DFT results

| Crystal | Space group | Method | Result |
|---|---|---|---|
| tetragonal Ca₅Ag₂Cd | I4/mcm | r2SCAN | mean atoms-in-molecules (AIM) basin volume for Ca 18.3 Å3; mean atoms-in-molecules (AIM) basin volume for Ag 42.7 Å3; mean atoms-in-molecules (AIM) basin volume for Cd 66.2 Å3 |
| monoclinic C₁₈H₃₀Ni₂O₂₄Zn | C2 | HSE06 | calculated minimum direct band gap 4.52 eV |
| orthorhombic TiRhAs | Pnma | r2SCAN | mean atoms-in-molecules (AIM) basin volume for Ti 10.3 Å3; mean atoms-in-molecules (AIM) basin volume for Rh 17.0 Å3; mean atoms-in-molecules (AIM) basin volume for As 17.5 Å3 |
| SrHgZnF6 | P-31c | r2SCAN | principal component of the electric field gradient at the strontium site 0.26 ×10²¹ V/m²; asymmetry parameter η of the Sr EFG tensor 0.00; Sr NQCC (absolute value) 1.93 MHz; highest NQR transition frequency for Sr 0.321 MHz; principal component of the electric field gradient at the zinc site 0.71 ×10²¹ V/m²; asymmetry parameter η of the Zn EFG tensor 0.00 |
| tetragonal Ca₂ZrPt₄Ga₃ | P4̄m2 | r2SCAN | ε1 at 633 nm -5.2; imaginary permittivity ε″ at 633 nm 16 |
| orthorhombic BaSnBi₂ | Cmcm | r2SCAN+rVV10 | E_form -0.50 eV atom⁻¹ |
| orthorhombic P | Imma | r2SCAN | mean Bader charge on phosphorus atoms 0.00 e |
| tetragonal Sc₂MgAg | P4/mmm | r2SCAN | electronic DOS at the Fermi energy 0.42 per eV per atom |
| Zn7Ga4Al | P-3m1 | r2SCAN | Drude plasma energy ħΩ_p 9.93 eV; root-mean-square Fermi velocity 14.8 ×10⁵ m/s; ρ0 × λ 7.72 ×10⁻¹⁶ Ω m²; plasma frequency along the direction where it is lowest 8.97 eV; ωp,max 10.37 eV; ρλ product along the best axis 7.05 ×10⁻¹⁶ Ω m² |
| orthorhombic Sc₄GeCSb | Cmcm | r2SCAN | bare intraband plasma frequency ħω_p 2.19 eV; minimum unscreened plasma energy over polarizations 2.10 eV; lowest-energy plasmon 15.70 eV; solar absorptivity of the opaque material 56 %; T_lum (film thickness 10 nm) 30 %; width of the hyperbolic frequency range 0.00 eV |
| trigonal Sc₉Sn₃C₂ | P3̄m1 | r2SCAN | Drude plasma energy ħΩ_p 2.10 eV; root-mean-square Fermi velocity 2.16 ×10⁵ m/s; ρ0 × λ 26.9 ×10⁻¹⁶ Ω m²; plasma frequency along the direction where it is lowest 1.60 eV; ωp,max 2.30 eV; ρλ product along the best axis 22.9 ×10⁻¹⁶ Ω m² |
| hexagonal MgRuAs | P6̄2m | r2SCAN | mean Bader charge on magnesium atoms 1.65 e; mean Bader charge on ruthenium atoms -0.60 e; mean Bader charge on arsenic atoms -1.06 e |